Crystal & Symmetry & System & Functional & Remark & Result \\
\hline
gaseous Ru(PMe3)⁻ & - & anion of: (trimethylphosphine)ruthenium & ωB97M-V//ωB97X-D3(BJ) & spin-contaminated & ground-state multiplicity 2 \\
otherwise bare Si(001)-2×1 & - & band of the twist of SiH2 bonded to two Si (mixed with the motion of the slab's own bonds; one mode per cell) at the reacting site before the step SiH2* → Si* + H2(g) (bridging the two atoms of one dimer (Si and Si)), 2.4 nm² cell & DFT (PBEsol) & not checked against measurements; rough, from few k-points & sum of the two in-plane components of the infrared intensity per cell 2.2 km/mol \\
AlIr & Pm-3m & freestanding [110]-oriented nanowire, 1.84 nm in diameter,, 84 atoms per repeat, as Al42Ir42, 300 K, current along the wire & PBEsol on rescaled r2SCAN geometries & not checked against measurements; the k-mesh may miscount a channel & ballistic conductance 11.0 G₀; area-normalized ballistic conductance 0.322 ×10¹⁵ S/m²; ballistic conductance per unit area normalised by its bulk value 1.00; ratio of electrical conductivity to that of the bulk for a common constant relaxation time 0.444 \\
amorphous InGaZnO4 with 6.9 OH per nm² & - & reaction O-H* + O-AlCl2* → (O)2AlCl* + HCl (later ligand exchange; following O-H* + AlCl3 → O-AlCl2* + HCl; the grafted Al is bonded to one O and one OH of the surface), 1.16 nm² cell & ωB97M-V//r2SCAN+rVV10 & r2SCAN+rVV10 missed its lab check on barriers; may be largely strain; one patch of a glass that a learned potential made; other bonds change too; the products lie above the transition state; the saddle covers only part of the step & overall activation energy, largest rise from any state to a later one, with desorption included 1.85 eV \\